Calculations on Nb3MoS8 [Pmm2] (-1% uniaxial deformation along [001]) with vdW-DF-C09 yield a calculated VBM–CBM gap of 0.00 eV.
Calculations on Cd3ZnTe4 [Cm] with HSE06@PBE yield a calculated VBM–CBM gap of 1.44 eV.
Calculations on W2Mo2SeSTe6 [Pm] with HSE06 yield a calculated VBM–CBM gap of 1.06 eV.
With PBEsol, we obtain for InAlSb2 [R-3m] a calculated VBM–CBM gap of 0.00 eV.